Lu2Br5Cl (Pnc2) / r²SCAN / bulk modulus: 14 GPa
Sc2H2S (#164) / r²SCAN / bulk modulus: 103 GPa
Cu12MgAl3S16 (copper magnesium aluminum sulfide) (#217) / r²SCAN / bulk modulus: 86 GPa
TlAgBi2Te4 (thallium silver bismuth telluride) (#166) / r2SCAN+rVV10 / bulk modulus: 42 GPa